Simulation summary

With HSE12s, we obtain for the Y3ZnGa2 (110) surface (P4/mmm, tetragonal) (slab thickness = 7.4 Å) (remark: doubtful: the cell's symmetry or starting geometry may have kept it from a lower structure) a density of states within about 0.2 eV of the Fermi level of 0.678 states/eV per atom. Calculations on Hf2V2C3 (C2/m, monoclinic) with PBEsol yield an elastic Debye temperature of 562.9 K. Calculations on ZnIn2Se2S2 (Cmm2) with r²SCAN yield a volume of 25.6 Å³/atom. Calculations on the FeNiSe4 (010) surface (P21/c, monoclinic) (slab thickness = 11.6 Å) with r²SCAN (remark: doubtful) yield a net moment of 0.18 μB/atom. With r²SCAN, we obtain for Si substituting for Al in NaAlI4 (I-4) (1 in 8) a theoretical widest gap near the Fermi level of 2.099 eV and a theoretical gap between filled and empty levels of 0.628 eV. With HSEsol, we obtain for Sc2IrO6 (P42/mnm, tetragonal) (remark: doubtful: the run may have ended in a false, metastable or unconverged electronic or spin state) a density of states within about 0.4 eV of the Fermi level of 0.267 states/eV per atom. With PET-MAD-S 1.6 (machine-learned potential), we obtain for Cs4N6BrCl (Cmmm, orthorhombic) a shear modulus (Hill average) of 9.20 GPa, a Young's modulus (Hill average) of 23.34 GPa, a highest zone-centre vibration of the computed cell of 2119 cm⁻¹, an energy of mixing from Cs2N3Br and Cs2N3Cl in the P4/mbm structure of 1.417 meV/atom, a Poisson's ratio (Hill average) of 0.269 and a longitudinal speed of sound in a polycrystal of 2.786 km/s. Calculations on a thin film exposing the (10-11) face of AuAg4 (approx. thickness: 10 Å, orientation: {733} (parent cubic basis), substitution: Li for outermost Ag) with WC yield a density of states within about 0.2 eV of the Fermi level of 0.247 states/eV per atom.